Formula	Space group	Method	Formation energy [eV atom⁻¹]
Mo2V5	I4/mmm, tetragonal	HSE06 hybrid DFT	-0.06